compound, space group, system, method, average nearest-neighbor distance [angstrom], slab thickness between the outermost nuclei [angstrom], shortest interatomic distance [angstrom]
Mg3ZnO4, P4/mmm, "(110) face, 4.2 Å film", GGA-PBEsol, 2.100, 2.270, 2.096